Computed values

Within r2SCAN meta-GGA, monoclinic Nb₂Ta₉ (space group No. 12) is found to have a shortest nearest-neighbor distance of 2.828 Å. IrCo2 (space group C2/m) was studied in r2SCAN meta-GGA, where its shortest nearest-neighbor distance equals 2.449 Å. trigonal Cl₆LiRb₂Ti(101̄0) surface (space group No. 164) (12.1 Å film) was studied in HSE06 hybrid DFT (remark: doubtful: the cells may differ in a second way, such as a distortion that only some of them made, so their differences needn't come from the stated change), where its shortest nearest-neighbor distance equals 2.389 Å. monoclinic Al₄Mg₂Sr₃ (space group No. 12) was studied in DFT (PBEsol), where its shortest nearest-neighbor distance equals 2.722 Å. Within DFT (PBEsol), KTcO3 (space group P21/m) is found to have a shortest nearest-neighbor distance of 1.702 Å. tetragonal CaFeIrP₂(100) surface (space group No. 119) (5.8 Å film) was studied in DFT (PBEsol) (remark: doubtful: the cells may differ in a second way, such as a distortion that only some of them made, so their differences needn't come from the stated change), where its shortest nearest-neighbor distance equals 2.090 Å. monoclinic AgCl₃Mg (space group No. 11) was studied in DFT (PBEsol), where its shortest nearest-neighbor distance equals 2.429 Å. Within r2SCAN meta-GGA, monoclinic BiSe₃Sn (space group No. 11) is found to have a shortest nearest-neighbor distance of 2.777 Å. monoclinic Al₂Au₂Cu₃ (space group No. 12) was studied in r2SCAN meta-GGA, where its shortest nearest-neighbor distance equals 2.564 Å. Within r2SCAN meta-GGA, monoclinic C₃O₂Ti₆ (space group No. 12) is found to have a shortest nearest-neighbor distance of 2.047 Å. Within r2SCAN meta-GGA, monoclinic Bi₂Ni₃Te₂ (space group No. 12) is found to have a shortest nearest-neighbor distance of 2.557 Å. Within HSE06 hybrid DFT, AgGaSTe (space group Cc) is found to have a shortest nearest-neighbor distance of 2.316 Å. Within DFT (PBEsol), CaTl2I4 (space group C2/m) is found to have a shortest nearest-neighbor distance of 3.088 Å. Within r2SCAN meta-GGA, monoclinic Al₇Ga₂W₂ (space group No. 12) is found to have a shortest nearest-neighbor distance of 2.579 Å. monoclinic Ag₃Ca₂In₂ (space group No. 12) was studied in r2SCAN meta-GGA, where its shortest nearest-neighbor distance equals 2.830 Å. Within r2SCAN meta-GGA, monoclinic Cd₃HgMgTe₅ (space group No. 8) is found to have a shortest nearest-neighbor distance of 2.796 Å.